Calculated properties

compound, case, functional, remark, thermodynamic transition level ε(+1/0) referenced to the valence band maximum of monoclinic ZrO2 [eV]
O vacancy near the interface of monoclinic ZrO2(001) on amorphous SiO2, "0.6 Å into the amorphous SiO2 from interface 2, at a site bonded to 1 Si + 1 Zr", HISS, one site in one model; a metastable level in HSE06; the same calculation in HSE06 missed its lab check, 3.90